DFT results

* TaAs in I4₁md, freestanding [100]-oriented nanowire, 0.8 nm in diameter,, wire stoichiometry Ta₅As₅, 10 atoms in the 1D unit cell, temperature 300 K, axial current flow: r2SCAN (remark: not checked against measurements) ballistic quantum conductance at ΔE_F = -0.2 eV 2.10 G₀, ballistic quantum conductance at ΔE_F = -0.1 eV 2.00 G₀, ballistic quantum conductance at ΔE_F = +0.1 eV 3.02 G₀, ballistic quantum conductance at ΔE_F = +0.2 eV 3.95 G₀
* CoSi₂ in Fm-3m, freestanding [100]-oriented nanowire, 1.04 nm in diameter,, wire stoichiometry Co₁₂Si₂₄, 36 atoms in the 1D unit cell, temperature 300 K, axial current flow: PBEsol on rescaled r2SCAN geometries (remark: not checked against measurements) ballistic quantum conductance at ΔE_F = -0.2 eV 3.77 G₀, ballistic quantum conductance at ΔE_F = -0.1 eV 4.06 G₀, ballistic quantum conductance at ΔE_F = +0.1 eV 4.97 G₀, ballistic quantum conductance at ΔE_F = +0.2 eV 4.70 G₀